Formula	Space group	Case	Method	Calculated smallest valence-to-conduction band gap at the same k-point [eV]
Li4CuNBr2	Immm	(100) surface, 3.6 Å film	WC	1.819